Calculated properties

Within HISS, F on O's site in Si2N2O (Cmc21) (net spin 0 μB at charge +1 and 1 μB at charge 0) (remark: one charge is never the lowest (negative U); one vibration describes it poorly; from an extrapolated curve; such barriers missed their lab check, and real ones can be far lower) is found to have a classical electron capture barrier at charge +1 from the configuration coordinate diagram of 0.15 eV, a Marcus electron-capture barrier, q = +1 of 0.03 eV and a hole capture barrier from Marcus theory (initial charge state 0) of 0.34 eV.

Within DD-r2SCAN, W on Al's site in α-Al2O3 (R-3c) (net spin 0 μB at charge +3 and 1 μB at charge +2) (remark: the carrier changes its orbital on the way; a lower state was found; such barriers missed their lab check, and real ones can be far lower) is found to have an E_b,p (classical, CC diagram, q = +2 before capture) of 0.68 eV and a hole capture barrier from Marcus theory (initial charge state +2) of 0.59 eV.

Within HISS, a Pt–Sb defect pair (PtSi–SbSi) in diamond cubic Si (Fd-3m, #227) (net magnetization 1 μB (q = 0), 0 μB (q = -1)) (remark: the spin is unsure; the carrier changes its orbital on the way; from an extrapolated curve; such barriers missed their lab check, and real ones can be far lower) is found to have a classical electron capture barrier at charge 0 from the configuration coordinate diagram of 0.01 eV and an E_b,p (classical, CC diagram, q = -1 before capture) of 1.50 eV.

Within DD-r2SCAN, a N–O defect pair (NC–OC) in 4H-SiC (one C(h) and one C(k) site, total magnetic moment 1 μB in charge state 0 and 0 μB in charge state -1, metastable configuration for charge -1) (remark: one charge is never the lowest (negative U); such barriers missed their lab check, and real ones can be far lower) is found to have a classical electron capture barrier at charge 0 from the configuration coordinate diagram of 0.08 eV, a Marcus electron-capture barrier, q = 0 of 0.09 eV and a hole capture barrier from Marcus theory (initial charge state -1) of 2.11 eV.